Simulation summary

Ge(111) covered by 1 ML Br (one per top Ge atom), etch step (*Ge)2GeBr2 + H2O(g) → (*Ge)GeBr2(OH) + *GeH (H2O breaking the Ge-Ge back bond; once the site has reacted with 1 Br2), surface unit cell of 1.25 nm² by HSE06-D3(BJ)//r2SCAN+rVV10 (remark: not checked against measurements; an adsorbed atom starts beneath the surface; includes the strain of a crowded layer; its electronic state is in doubt; other bonds change too) => reaction energy (from the separated reactants to the product) -2.02 eV
hydrogen-passivated (2×1) reconstruction of the germanium (001) surface, outside the reaction site, reaction F* + H* → HF(g) (recombinative desorption) at neighbouring atoms of two dimers in one row (Ge-F and Sn-H), surface cell area 2.56 nm² by rev-vdW-DF2//r2SCAN+rVV10 (remark: not checked against measurements) => reaction energy (to the separated products) 1.18 eV, reaction energy (to the adsorbed products, before desorption) 0.92 eV, desorption energy of the gaseous product 0.26 eV
splitting of surface-bound SiH3Cl into adsorbed SiH3 and one chlorine adatom on the silicon-terminated (10-12) face of NbSi2 precovered with 6.5 bromine atoms per square nanometer, 1.53 nm² surface supercell by RPBE//rev-vdW-DF2 (remark: not checked against measurements; the surface itself rearranges) => reaction energy (each species adsorbed separately) 0.84 eV
reaction iPr-amd* → CH3CH(CH3)NC(CH2)NCH(CH3)CH3* + H* on Al/Cu-terminated η2-CuAl(001) (axes b < c < a), iPr-amd: N,N'-diisopropylacetamidinate by rev-vdW-DF2 (remark: not checked against measurements) => reaction energy (each species adsorbed separately) 0.36 eV